Task: estimate the rVV10 result for ordered Ba₀.₅Sr₀.₅Sn₂As₂ [P2/m].
Answer: formation energy -0.6 eV per atom

Task: estimate the TASK result for ScYN₂ [Pmmn] (in the unit cell of ScInN₂).
Answer: computed band gap 0.7 eV